## tetragonal Ga2GeS (I-42d, No. 122), (110)-oriented surface, 7.9-Å-thick slab
OFR2 results
electron affinity χ: 3.8 eV

## tetragonal Pd2Sc2Sn (P4/mbm, No. 127), Ga_Sn, substitution level 1/6
PET-OMat-S (machine-learned potential) results
substitution energy: 0.4 eV